First-principles data

* Si3CSn2 (Imm2): HSE06 hybrid DFT volume 20.5 Å³/atom
* In2ZnSc (P4/mmm): r2SCAN meta-GGA resistivity from phonons at 300 K (in the basal plane) 10.15 μΩ cm, resistivity from phonons at 300 K (along c) 10.34 μΩ cm, electron-phonon coupling constant λ 0.238, electrons' mean free path at 300 K 16.09 nm
* ordered Mg0.25Cd0.5Zn0.25Te (R3m): MACE-MPA-0 (machine-learned potential) (remark: without LO-TO splitting) highest zone-center phonon 245 cm-1
* In2Al2SbAs3 (P-4m2): r2SCAN meta-GGA electron effective mass 0.07 m_e
* AuGeAs2 (C2/m), at 20 gigapascals: HISS+SOC density of states within about 0.2 eV of the Fermi level 0.257 states/eV per atom
* Mg2C3 (C2/m): r2SCAN meta-GGA volume 10.8 Å³/atom
* PdPt (P-6m2): r2SCAN meta-GGA elastic Debye temperature 226.9 K
* GaZn2LiSr (Imm2): OFR2 formation energy -0.21 eV/atom
* Al4AgZnAu4Sr2 (C2/m): r2SCAN meta-GGA lowest optical phonon at the zone centre (negative if imaginary) 46.30 cm⁻¹
* ZnSn3O4 (Amm2), -1% (001) biaxial strain: MACE-MPA-0+D3(BJ) (machine-learned potential) volume 17.8 Å³/atom
* NaAlGe (F-43m): DFT (PBEsol) theoretical band gap 0.24 eV
* HfWS4 (P-6m2), in the unit cell of WMoS4: r2SCAN+D3(BJ) lowest optical phonon at the zone centre (negative if imaginary) 23.82 cm⁻¹
* MoTi2Zn (P4/mmm): HSE06 hybrid DFT (remark: doubtful: it includes the strain energy of another functional's geometry) formation energy -0.18 eV/atom
* La2BaSe3 (P-3m1): PET-OMat-S (machine-learned potential) shear modulus (Hill average) 26.82 GPa, Young's modulus (Hill average) 68.91 GPa, elastic constant C11 87.05 GPa, elastic constant C12 30.17 GPa, elastic constant C13 42.11 GPa, elastic constant C33 76.74 GPa
* Zr3SeS2H3Cl3 (Cm): r2SCAN+D3(BJ) density 4.206 g/cm³, mean distance to the nearest neighbour 2.323 Å, lattice constant a 6.082 Å, lattice constant b 10.53 Å, lattice constant c 6.791 Å, β of the conventional cell 107.3 °
* CrTa5 (P4/mmm): PBEsol+DMFT largest lasting moment of a d shell in the paramagnet 0.483 μB, largest instantaneous moment of a d shell 1.966 μB, mass enhancement of the quasiparticles 1.132